Formula  Symmetry  Functional  Result
CsBa7Ta4Nb4O24  P4mm, No. 99  r²SCAN  mass per unit volume 7.75 g/cm³; energy relative to competing phases 31 meV atom⁻¹; cohesive energy 6.61 eV per atom; total DOS at the Fermi energy 0.26 per eV per atom
MnPtO4  P21212  r2SCAN+U  mass per unit volume 8.73 g/cm³